According to PET-MAD-S 1.6+D3(BJ) (machine-learned potential), the (1 0 0) surface plane of GaAl2BN4 (I-4) (8.5 Å thin film) has a surface energy of 5.25 J/m².
According to HSE06 hybrid DFT, the (1 0 0) surface plane of Au5Ag2Cu (I4/mmm) (8.0 Å thin film) (remark: doubtful: it includes the strain energy of another functional's geometry) has a surface energy of 1.00 J/m².
According to PET-OMat-S (machine-learned potential), the (1 0 0) surface plane of Ni3Fe (P4/nmm) (3.7 Å thin film) has a surface energy of 2.42 J/m².
According to DFT-LDA, the (110) surface of NbPd2 (I4/mmm) (11.8 Å film) (remark: doubtful: it includes the strain energy of another functional's geometry) has a surface energy of 2.04 J/m².